Computed values

Q: What does r2SCAN give for NiZnGe (P4/nmm)?
A: The interband ε2 (3 eV) is 12 and the interband ε2 (5 eV) is 8.8.

Task: estimate the r2SCAN result for orthorhombic CuHf3N (Cmcm).
Answer: interband ε2 (0.5 eV) 36, interband ε2 (0.75 eV) 26, interband ε2 (1 eV) 25, interband ε2 (1.25 eV) 25, interband ε2 (1.5 eV) 22 and interband ε2 (2 eV) 19

Q: What does r2SCAN give for trigonal Zn4Ag3Sc2 (P-3m1)?
A: The interband ε2 (0.5 eV) is 76, the interband ε2 (0.75 eV) is 42, the interband ε2 (1 eV) is 32, the interband ε2 (1.25 eV) is 26, the interband ε2 (1.5 eV) is 27 and the interband ε2 (2 eV) is 14.

Task: estimate the r2SCAN result for cubic Rh2MgSi (Fm-3m).
Answer: interband ε2 (0.5 eV) 11, interband ε2 (0.75 eV) 22, interband ε2 (1 eV) 22, interband ε2 (1.25 eV) 21, interband ε2 (1.5 eV) 18 and interband ε2 (2 eV) 14

Task: estimate the r2SCAN result for tetragonal Rh3RuSc4 (I4/mmm).
Answer: interband ε2 (0.5 eV) 71, interband ε2 (0.75 eV) 58, interband ε2 (1 eV) 44, interband ε2 (1.25 eV) 27, interband ε2 (1.5 eV) 19 and interband ε2 (2 eV) 10

Task: estimate the r2SCAN result for tetragonal Ir2CaSrSi2 (P4mm).
Answer: interband ε2 (3 eV) 7.2 and interband ε2 (5 eV) 5.6

Task: estimate the r2SCAN result for orthorhombic IrZrHf2 (Cmcm).
Answer: interband ε2 (0.5 eV) 81, interband ε2 (0.75 eV) 55, interband ε2 (1 eV) 35, interband ε2 (1.25 eV) 25, interband ε2 (1.5 eV) 27 and interband ε2 (2 eV) 20

Task: estimate the r2SCAN result for tetragonal PdSrLi (P4/nmm).
Answer: interband ε2 (0.5 eV) 29, interband ε2 (0.75 eV) 20, interband ε2 (1 eV) 23, interband ε2 (1.25 eV) 16, interband ε2 (1.5 eV) 15 and interband ε2 (2 eV) 9.9

Q: What does r2SCAN give for tetragonal AuCoSc2C (P4/mmm)?
A: The interband ε2 (3 eV) is 10 and the interband ε2 (5 eV) is 7.6.

Task: estimate the r2SCAN result for orthorhombic Zn2Mg4Ca (Cmmm).
Answer: interband ε2 (3 eV) 5.7 and interband ε2 (5 eV) 1.8

Task: estimate the r2SCAN result for tetragonal Pt2Mg2Y (I4/mmm).
Answer: interband ε2 (3 eV) 9.3 and interband ε2 (5 eV) 5.6

Task: estimate the r2SCAN result for nickeline (NiAs).
Answer: interband ε2 (0.5 eV) 47, interband ε2 (0.75 eV) 42, interband ε2 (1 eV) 33, interband ε2 (1.25 eV) 28, interband ε2 (1.5 eV) 23 and interband ε2 (2 eV) 15

Task: estimate the r2SCAN result for Ni5Sn7 (I4mm).
Answer: interband ε2 (3 eV) 18 and interband ε2 (5 eV) 9.1

Q: What does r2SCAN give for tetragonal Zn4Au3La2Ge (P-4m2)?
A: The interband ε2 (3 eV) is 8.8 and the interband ε2 (5 eV) is 7.4.

Q: What does r2SCAN give for cubic Pd6YNaO8 (Pm-3)?
A: The interband ε2 (0.5 eV) is 15, the interband ε2 (0.75 eV) is 7.1, the interband ε2 (1 eV) is 7.0, the interband ε2 (1.25 eV) is 14, the interband ε2 (1.5 eV) is 11 and the interband ε2 (2 eV) is 11.

Task: estimate the r2SCAN+rVV10 result for tetragonal Sc2BaSb2O (P4/mmm).
Answer: interband ε2 (3 eV) 11 and interband ε2 (5 eV) 8.7

Q: What does r2SCAN give for cubic InRh4Y (F-43m)?
A: The interband ε2 (0.5 eV) is 99, the interband ε2 (0.75 eV) is 83, the interband ε2 (1 eV) is 47, the interband ε2 (1.25 eV) is 34, the interband ε2 (1.5 eV) is 40 and the interband ε2 (2 eV) is 28.

Task: estimate the r2SCAN result for ReB2-type RuB2 (P63/mmc).
Answer: interband ε2 (3 eV) 15 and interband ε2 (5 eV) 9.6

Task: estimate the r2SCAN result for monoclinic Au5AgPd6 (P2/m).
Answer: interband ε2 (3 eV) 12 and interband ε2 (5 eV) 4.9

Task: estimate the r2SCAN result for orthorhombic SnNiLa (Pnma).
Answer: interband ε2 (3 eV) 15 and interband ε2 (5 eV) 8.3

Q: What does r2SCAN give for orthorhombic Ni2Zr3Hf (Fmm2)?
A: The interband ε2 (3 eV) is 14 and the interband ε2 (5 eV) is 7.2.

Q: What does r2SCAN give for tetragonal Pt6TaY (P4/mmm)?
A: The interband ε2 (0.5 eV) is 8.8, the interband ε2 (0.75 eV) is 14, the interband ε2 (1 eV) is 19, the interband ε2 (1.25 eV) is 30, the interband ε2 (1.5 eV) is 31 and the interband ε2 (2 eV) is 30.

Q: What does r2SCAN+rVV10 give for La2RuSe (P4mm)?
A: The interband ε2 (3 eV) is 9.3 and the interband ε2 (5 eV) is 6.7.

Task: estimate the r2SCAN result for hexagonal Ga9Mn2Ba (P6/mmm).
Answer: interband ε2 (0.5 eV) 68, interband ε2 (0.75 eV) 46, interband ε2 (1 eV) 43, interband ε2 (1.25 eV) 37, interband ε2 (1.5 eV) 30 and interband ε2 (2 eV) 26